According to PBEsol ΔSCF on r²SCAN+rVV10 geometries, a surface Y atom (bonded to 5 O, and to Cl of the adsorbate; 1.5 Å below the adsorbate-free surface's top heavy atom; one of 3 alike) beside the adsorbed product of the step O-H* + TiCl4 → O-TiCl3* + HCl on hydroxylated (111) surface of bixbyite-type Y2O3 with a bridging OH coverage of 3.1 nm⁻² (coverage 0.52 per nm²) (remark: its lab check passed, but had no case like this; the product may have lower forms; less sure for a transition metal in a compound) has a core-level Y 3d5/2 binding-energy shift (relative to the substrate's own line) of 0.35 eV.